LaAuS₂ (010) (No. 12), slab thickness = 4.6 Å by HSE03 (remark: doubtful: it includes the strain energy of another functional's geometry) → surface energy σ 0.4 J m⁻²
La₃Cu (100) (No. 62), slab thickness = 3.5 Å by PBEsol → surface energy σ 1.1 J m⁻²